Computed values

Ti₂RhS₄ (titanium rhodium sulfide) (space group C2/m, no. 12), (001) face, 10.4 Å thick film by r²SCAN -> nearest-neighbor distance averaged over all atoms 2.323 angstrom, geometric slab thickness excluding atomic radii 9.910 angstrom, shortest interatomic distance d_min 2.203 angstrom
YZrZn₂ intermetallic (space group P4/mmm, no. 123), (110) face, 7.2 Å thick film by r²SCAN -> nearest-neighbor distance averaged over all atoms 2.877 angstrom, geometric slab thickness excluding atomic radii 5.367 angstrom, shortest interatomic distance d_min 2.798 angstrom
Li₂InSbSe₄(100) slab (space group I4̄m2, no. 119), 11.1 Å thick film by r²SCAN -> nearest-neighbor distance averaged over all atoms 2.660 angstrom, geometric slab thickness excluding atomic radii 9.101 angstrom, shortest interatomic distance d_min 2.611 angstrom
HfAl intermetallic, (110)-cut slab, approximately 12 Å thick, with Ta on the outermost Hf sites by PBEsol -> nearest-neighbor distance averaged over all atoms 2.707 angstrom, thickness d from the bottommost to the topmost atom 10.39 angstrom, substituent–host nearest-neighbor distance in the film 2.695 angstrom
Y₃ZnN (yttrium zinc nitride) (space group Cmcm, no. 63), (100) face, 5.3 Å thick film by r²SCAN -> nearest-neighbor distance averaged over all atoms 2.419 angstrom, geometric slab thickness excluding atomic radii 3.937 angstrom, shortest interatomic distance d_min 2.253 angstrom
NiV2S4 (space group C2/m), (010) surface, 7.9 Å film by r²SCAN -> nearest-neighbor distance averaged over all atoms 2.234 angstrom, geometric slab thickness excluding atomic radii 7.009 angstrom, shortest interatomic distance d_min 2.152 angstrom
W2Ga2Al7 (space group C2/m), (010) surface, 4.1 Å film by r²SCAN -> nearest-neighbor distance averaged over all atoms 2.623 angstrom, geometric slab thickness excluding atomic radii 3.684 angstrom, shortest interatomic distance d_min 2.577 angstrom
GdCo₂B₂ (gadolinium cobalt boride) (space group I4/mmm, no. 139), (100) face, 8.8 Å thick film by PBEsol -> nearest-neighbor distance averaged over all atoms 2.112 angstrom, geometric slab thickness excluding atomic radii 7.026 angstrom, shortest interatomic distance d_min 1.886 angstrom